Within PBEsol, a neutral Au vacancy (V_{Au}) (site 2 of 3) in tetragonal Au3Cr [I4/mmm, no. 139] (32-atom supercell) is found to have an electronic density of states near the Fermi level (within about 0.4 eV) of 0.402 states/eV per atom, a net spin magnetic moment per cell of 0.000 Bohr magnetons and a maximum local spin moment of 3.713 Bohr magnetons. Within MACE-MPA-0 (machine-learned potential), S-site As (As_{S}) in tetragonal GaCu2AgS4 [I-42m, no. 121] (1-in-16 replacement) is found to have a substitution energy of 1.1 eV. As measured, Mn3Ge (P63/mmc) has an ordered moment of 2.4 μB (D0_19, for Mn, 77 K, composition Mn3.4Ge). Within r2SCAN+rVV10, hexagonal Mn3Ge [P63/mmc] is found to have an electronic density of states near the Fermi level (within about 0.4 eV) of 0.627 states/eV per atom, a spin polarization near E_F of -22.85 % and a maximum local spin moment of 3.384 Bohr magnetons. Within PBEsol, tetragonal SnBe2SiP4 [I-4, no. 82] is found to have a hole effective mass m_h* harmonically averaged over directions of 0.258 m_0, a G_VRH of 58.55 GPa, a polycrystalline Young's modulus (Hill) of 143.5 GPa, a second-order elastic constant C11 of 145.1 GPa and a second-order elastic constant C12 of 58.25 GPa. Within PET-OMat-S (machine-learned potential), WRhPt3Ni [Cmcm] is found to have an atomic volume of 15 Å³ per atom. Within SG4, the (010) surface plane of triclinic Nb3Ta10 [P-1, no. 2] (5.4 Å thick layer) is found to have an electron work function of 3.8 eV. rhombohedral Ga2RaBr6 [R3, no. 146] was studied in rVV10, where its bulk modulus K equals 11 GPa. Ag-site Mg (Mg_{Ag}) (site 3 of 3) in tetragonal Ag5Zr [P4/mmm, no. 123] (1-in-20 replacement) was studied in MACE-MPA-0 (machine-learned potential), where its substitution energy equals -0.3 eV. Within r2SCAN, a (100) thin film of Zn5Pd2 (approx. thickness 13 Å, Hg instead of the outermost Zn) is found to have an electronic density of states near the Fermi level (within about 0.2 eV) of 0.334 states/eV per atom. cubic Sn6GaBa2 [Fm-3m, no. 225] was studied in PET-OMAD-S (machine-learned potential), where its min. optical phonon freq. at Γ (imag. as negative) equals 20.61 cm^-1. P-site Se (Se_{P}) (site 4 of 10) in triclinic BaSi7P10 [P1, no. 1] (10% Se substitution) was studied in HSE06, where its computed maximum bandgap in the neighbourhood of the Fermi energy equals 1.185 eV and its computed occupied-unoccupied gap equals 0.000 eV. Experiment gives undoped MgTi2O5 (pseudobrookite, Cmcm) a band gap of 3.4 eV. Within r2SCAN+rVV10, Ti-site Co (Co_{Ti}) in karrooite (magnesium dititanate) (1-in-12 replacement) is found to have a computed maximum bandgap in the neighbourhood of the Fermi energy of 0.807 eV and a computed occupied-unoccupied gap of 0.798 eV. Ti3Ni4Si4 [Immm] was studied in PET-OMat-S (machine-learned potential), where its bulk modulus K equals 165 GPa. Within BEEF-vdW, the (100) surface plane of monoclinic Ag2SbF8 [C2/m, no. 12] (10.0 Å thick layer) (remark: doubtful: it includes the strain energy of another functional's geometry) is found to have a surface energy of 0.1 J m-2. Si-site Cu (Cu_{Si}) (site 2 of 3) in cubic Fe11Si5 [Pm-3m, no. 221] (1-in-10 replacement) was studied in r2SCAN+rVV10, where its electronic density of states near the Fermi level (within about 0.4 eV) equals 0.713 states/eV per atom and its maximum local spin moment equals 2.725 Bohr magnetons. tetragonal ScY2Mg [P4mm, no. 99] was studied in r2SCAN, where its computed bandgap equals 0.0 eV. Within LDA, N-site C (C_{N}) (next to 1 Ge, 1 Hf and 2 Si) in monoclinic HfGe3Si2N8 [C2/m, no. 12] (1-in-16 replacement) (remark: doubtful: the moment doesn't fit the electron count, so bands are partly filled on this k-mesh) is found to have a net spin magnetic moment per cell of 0.873 Bohr magnetons and a maximum local spin moment of 0.279 Bohr magnetons. Within rev-vdW-DF2, Cd-site Au (Au_{Cd}) in monoclinic Pb2ZnCdCs4 [C2/m, no. 12] (1-in-4 replacement) (remark: doubtful: it includes the strain energy of another functional's geometry) is found to have a substitution energy of 0.0 eV. Within PBEsol, the (100) surface of In2Ga2AlN5 [C2] (11.1 Å film) is found to have a surface energy of 2.5 J m-2. rhombohedral Al4NiRh2Ir [R-3m, no. 166] was studied in r2SCAN, where its a equals 4.189 angstrom, its unit-cell parameter c equals 20.52 angstrom, its density equals 9.021 g/cm³, its mean nearest-neighbor separation equals 2.532 angstrom and its shortest interatomic distance d_min equals 2.522 angstrom. Cu-site Co (Co_{Cu}) (site 4 of 4) in monoclinic Al4Cu4Mo3 [Cm, no. 8] (1-in-12 replacement) was studied in r2SCAN, where its a equals 9.022 angstrom, its unit-cell edge length b equals 3.625 angstrom, its unit-cell parameter c equals 9.683 angstrom, its ⟨d⟩ from the doped site to its 11 NNs equals 2.584 angstrom and its lattice volume change on a per-atom basis equals -0.541 %. A neutral Ga-on-Ti antisite defect (Ga_{Ti}) in hexagonal Ga6Ti [P6_3/mmc, no. 194] (in the gallium-rich limit, using a cell of 28 atoms) was studied in r2SCAN+D3(BJ)-ATM+SOC, where its defect formation energy equals 1.6 eV. tetragonal Ga4Rh3La2Mg [P-4m2, no. 115] was studied in r2SCAN, where its a equals 4.176 angstrom, its unit-cell parameter c equals 11.21 angstrom, its density equals 7.558 g/cm³, its mean nearest-neighbor separation equals 2.690 angstrom and its mean Rh–neighbor distance (5 nearest neighbors) equals 2.592 angstrom. Within r2SCAN, As-site Al (Al_{As}) in cubic Fe3As [Pm-3n, no. 223] (1-in-8 replacement) (remark: doubtful) is found to have a net spin magnetic moment per cell of 63.87 Bohr magnetons.